Computed values

EAM (force field) predicts that Au$_{4}$Al$_{3}$ (I4/mmm, no. 139) (shear strain of +5.4% between the [110] and [001] directions) (remark: doubtful: it relaxed to a cell whose proportions differ from the given one's by over 8%; without LO-TO splitting) has an ω$_{max}$(Γ) of 232 cm-1.
LDA predicts that BaSrH$_{3}$Br (C2/m, no. 12) has a formation energy of -1.18 eV atom⁻¹.
PET-OMAD-S (machine-learned potential) gives PbBr$_{2}$ (Fm-3m, no. 225) (remark: without LO-TO splitting) an ω$_{max}$(Γ) of 111 cm-1.
r2SCAN predicts that Ag2CdSiS4 (Pmn21) (+2.4% shear strain between [010] and [100]) has a lowest Γ-point phonon frequency excluding acoustic modes (imaginary reported as negative) of 31.58 cm-1.